Calculated properties

PdCuIn4 (I422), point defect N_i^{0}, 24-atom host supercell by r2SCAN → maximum displacement of a host atom from its unrelaxed position 0.188 Å
ZnIn2VO6 (P1), point defect N_O (site 3 of 6), 1 of 18 replaced by HSE06 → substitutional energy 3.62 eV
(110)-oriented calcium silicon nitride surface (I-42d), t_film = 3.7 Å by HSEsol → electron affinity χ 1.64 eV
Y3Rh2AgIn3 (P-62m) by MN15-L → mean density of states in a window of roughly ±0.4 eV centred on EF 0.582 states/eV per atom
ZrNbSn (I4/mmm), point defect Pb_Sn, 1 of 10 replaced by r2SCAN → lattice parameter a 4.054 Å, c-axis length 15.57 Å, doped-site bond distance d_avg, averaged over the 9 nearest neighbours 2.964 Å, ΔV/V (per-atom volumes) 0.328 %
(100)-oriented strontium trisulfide surface (P-421m), t_film = 10.0 Å by HSE06 → calculated lowest direct bandgap 2.330 eV
Hf6NbC7 (R-3m), neutral C vacancy (site 4 of 4), 42-atom cell by HSE06 → mean density of states in a window of roughly ±0.4 eV centred on EF 0.167 states/eV per atom
(100)-oriented MoGeSi surface (P4/nmm), t_film = 3.4 Å by PBEsol → mean density of states in a window of roughly ±0.2 eV centred on EF 0.304 states/eV per atom
FeCo2NiB4 (Pm), point defect Al_Fe, 1 of 4 replaced by r2SCAN → mean density of states in a window of roughly ±0.4 eV centred on EF 0.387 states/eV per atom
ordered Cd0.4Hg0.6S0.2Te0.8 (Cm) by PET-MAD-S 1.6 (machine-learned potential) → B0 40 GPa
CaTaN2 (R-3m) by PBEsol → B0 214 GPa
(110)-oriented TiAgCuAl surface (P4mm), t_film = 6.0 Å by PBEsol → mean density of states in a window of roughly ±0.2 eV centred on EF 0.887 states/eV per atom
MnFe2Pt4Ni4 (Immm) by PBEsol → atomic volume 12.6 A^3/atom
(11-20)-oriented sodium azide surface (R-3m), t_film = 10.9 Å by r2SCAN → electron affinity χ 1.05 eV
HfNiCuIn (P-3m1), neutral Ni-on-Cu antisite, 32-atom cell by r2SCAN → mean radial displacement of the defect's first coordination shell (positive outward) -0.025 Å, maximum displacement of a host atom from its unrelaxed position 0.099 Å
(010)-oriented HfTiSi surface (Pnma), t_film = 9.1 Å by optB88-vdW → mean density of states in a window of roughly ±0.2 eV centred on EF 0.997 states/eV per atom